Simulation summary

Crystal, Symmetry, measured, Theory, Elastic shear modulus [GPa], Modulus of elasticity in tension [GPa], Poisson's ratio (μ), Mass per unit volume [g cm⁻³], Bulk modulus [GPa], Ranganathan–Ostoja-Starzewski anisotropy index
Sc3Y2Si4, P21/c, -, DFT (r2SCAN), 61.9, 152, 0.23, 3.84, 93.3, 0.10
InCuIrNb, F-43m, -, DFT (r2SCAN), 31.2, 88.8, 0.42, 12, 197, 24
Ga4BiAs3, Amm2, -, r2SCAN+rVV10, 39.0, 97.3, 0.25, 6.01, 63.8, 0.43
MoHf4S, C2/m, -, DFT (r2SCAN), 64.4, 166, 0.29, 11.7, 131, 0.17
Zn2SrSi2, I4/mmm, -, DFT (r2SCAN), 48.0, 118, 0.23, 4.80, 71.8, 0.05
Bi2MgSr2, Cmc21, -, r2SCAN+rVV10, 18.9, 47.2, 0.25, 5.82, 28.6, 1.3
FeMn2Ta3, P4/mmm, -, DFT (r2SCAN), 108, 283, 0.30, 13.8, 241, 0.25
Ba4GeAs4, P-43n, "density = 5.04 g/cm³ (single crystal, measured density)", r2SCAN+rVV10, 22.1, 56.1, 0.27, 5.09, 41.0, 0.49
Al6Y5La, Immm, -, DFT (r2SCAN), 30.9, 79.7, 0.29, 4.29, 63.3, 6.3
Zn4PdMg5, P4/mmm, -, DFT (r2SCAN), 27.7, 72.7, 0.31, 4.78, 63.9, 5.9
ScTlS2, P63/mmc, -, DFT (r2SCAN), 31.2, 78.9, 0.26, 5.61, 55.7, 0.09
SrCaO2, P4/mmm, -, DFT (r2SCAN), 68.3, 168, 0.23, 4.25, 103, 0.03
Ba2LaGeS5, Cmc21, -, r2SCAN+rVV10, 22.3, 57.1, 0.28, 4.33, 40.4, 0.96
MgP2, Cmce, -, DFT (r2SCAN), 44.3, 109, 0.23, 2.54, 67.3, 0.09
Pt4Rh3Co2, C2/m, -, DFT (r2SCAN), 105, 274, 0.31, 15.8, 235, 0.74
MgAl2O4 spinel, Fd-3m, "shear modulus = 108 GPa (spinel, single crystal, 298 K, Hill average from single-crystal elastic constants), Young's modulus = 275 GPa (spinel, ceramic, 298 K, grain size 50-200 um), Poisson's ratio = 0.26 (spinel, polycrystal), density = 3.578 g/cm³ (single crystal), bulk modulus = 202 GPa (spinel, adiabatic)", DFT (r2SCAN), 107, 272, 0.27, 3.58, 201, 1.1